Simulation summary

Within HSE06, the S(C)–N(C) complex in diamond (carbon) (charge 0, spin 1/2, about Cs symmetry, nucleus: C with 3 C at 1.49 to 1.53 Å and 1 S at 1.77 Å, 1.77 Å from the atom with the most spin) (remark: this charge is never the stable one) is found to have an isotropic ¹³C hyperfine coupling a of 174 MHz, an axial ¹³C hyperfine coupling b (A∥ = a + 2b) of 11.6 MHz, a net spin on the atom (in its Voronoi cell) of 0.112 electrons, a net s spin on the atom (in its PAW sphere) of 0.023 electrons and a net p spin on the atom (in its PAW sphere) of 0.064 electrons.
Within ωB97X-D3(BJ), gaseous YEt2(NH2) (name: amidodiethylyttrium) is found to have a Y-C distance (center to ligand) of 2.337 Å, a Y-N distance of 2.152 Å, a C-Y-C angle of 122 degrees and a C-Y-N angle of 118 degrees.
A Zn atom (bonded to 4 O at 1.88 to 2.11 Å) in amorphous oxide of In and Zn in the atomic ratio 1:2 (no defects, quench #3) was studied in r²SCAN with semicore states (remark: such values missed their lab check; a learned potential made the glass), where its quadrupole coupling C_Q of ⁶⁷Zn equals -27.1 MHz.
A Si atom (bonded to 3 O at 1.62 to 1.65 Å and 1 Si at 2.39 Å; 1.3 Å from the defect's centre; 3.8 Å into the amorphous SiO2 from the interface) at an O vacancy (charge 0; 3.2 Å into the amorphous SiO2 from the interface) in a stack of amorphous SiO2 on amorphous InGaZnO4 was studied in PBEsol ΔSCF on HSE06 geometries (remark: atoms' shifts narrowly missed their lab check; one small model of the interface; the frozen core made Si's shifts 12% too large in test molecules), where its core-level Si 2p binding-energy shift (relative to the same atom without the defect) equals -0.64 eV, its initial-state part of the Si 2p shift (relative to the same atom without the defect) equals -0.13 eV and its final-state (screening) part of the Si 2p shift (relative to the same atom without the defect) equals -0.51 eV.
The recoil ejection of AlF2 from the surface of fluorinated α-Al2O3(0001), with 15.3 bridging F per nm², then modified (O replaced by 2 F: 1.5 per nm²) (surface-normal impulse toward the vacuum on all of AlF2, linked to the slab by 3 Al–F bonds, its Al located 1.10 Å below the uppermost atom, 1.37 nm² cell at 0 K) was studied in PBEsol on r²SCAN geometries (remark: not checked against measurements), where its frozen-atom removal energy (to take neutral AlF2 far away with every atom frozen) equals 8.01 eV.
Within RPBE//r²SCAN+rVV10, the reaction O-H* + O-Zr(NMe2)3* → (O)2Zr(NMe2)2* + HNMe2 (later ligand exchange; following O-H* + Zr(NMe2)4 → O-Zr(NMe2)3* + HNMe2; the grafted Zr is bonded to two O of the surface) on hydroxylated monoclinic HfO2(-111) with 2.3 terminal and 2.3 bridging OH/nm² (1.31 nm² supercell) (remark: not checked against measurements) is found to have a reaction energy (to the separated products, at the best site found) of -0.34 eV.
Within HISS, an O vacancy near the interface of SiO2 on Si(110) (0.1 Å into the Si from interface 1, total charge 0, reaction: Si-Si + H2 → Si-H + H-Si) (remark: one path at one site in one model; not checked against measurements) is found to have an energy of the initial state relative to the neutral site alone and H2 in the gas of 0.09 eV, an energy of the transition state relative to the neutral site alone and H2 in the gas of 2.40 eV and an energy of the final state relative to the neutral site alone and H2 in the gas of -0.27 eV.
a regular O atom near the interface of Al2O3 on cation-terminated In0.5Ga0.5As(001) (1.5 Å into the amorphous Al2O3 from interface 2, the lower cation-terminated (001) face of In0.5Ga0.5As against Al2O3, total charge +1, reaction: H in a bond of the channel → H on the interface's O) was studied in HISS (remark: one path at one site in one model; the bonds that change differ from those named; not checked against measurements), where its forward barrier equals 1.16 eV.
An O atom (bonded to 1 Ga and 2 Zn; 3.30 Å from the defect) at interstitial H (charge -1; as a hydroxyl; nearest metals Zn at 2.3 Å, Zn at 2.7 Å, Zn at 2.7 Å, Ga at 2.8 Å and In at 2.8 Å) in amorphous mixed oxide of indium, gallium and zinc in the atomic proportions 1:1:4 was studied in HSE06 on r²SCAN geometries (remark: such values missed their lab check; a learned potential made the glass; metals trap two of the electrons, and in HSE06 such forms are almost never as stable as charge +1; includes a lasting rearrangement of the glass), where its quadrupole coupling C_Q of ¹⁷O equals 4.68 MHz.
The band of the antisymmetric C-H stretch of CH3 bonded to N (the higher in wavenumber of 2 such; 10 modes per cell) at the reacting site after the step Al-O-H* + Hf(NMe2)4 → Al-O-Hf(NMe2)3* + HNMe2 (earlier: AlMe3 monomer binds at O-H and loses Me as CH4, then H2O replaces the grafted group's Me with OH, releasing CH4 (twice)) on low-cristobalite SiO2(101) (single-silanol coverage: 4.9 nm⁻²) (1.6 nm² surface cell) was studied in r²SCAN+rVV10 (remark: such values missed their lab check in r2SCAN+rVV10; the product may have lower forms), where its harmonic wavenumber of the band's lowest mode equals 2998 cm-1 and its harmonic wavenumber of the band's highest mode equals 3096 cm-1.
CH3CHI/Ru(0001) precovered with dmbd at a density of 1.3 nm⁻² (1.59 nm² cell, dmbd: 2,3-dimethylbutadiene) was studied in rev-vdW-DF2, where its shortest bond from adsorbate H to surface Ru equals 1.95 Å, its shortest bond from adsorbate I to surface Ru equals 2.75 Å, its longest C-H bond length within the adsorbate equals 1.23 Å, its C-C bond length within the adsorbate equals 1.43 Å and its C-I bond length within the adsorbate equals 2.14 Å.
Within r²SCAN ΔSCF on r²SCAN+rVV10 geometries, an F atom (bonded to B; one of 3 alike) of intact adsorbed BF3 on hydroxylated (001) surface of anatase TiO2 with 4.7 terminal OH groups per nm² (surface coverage 0.78 nm⁻²) (remark: its lab check passed, but had no case like this; the real surface's full reconstruction is left out) is found to have a core-level F 1s binding energy (from the vacuum level of the adsorbate-free surface, calibrated to one measured line) of 691.09 eV.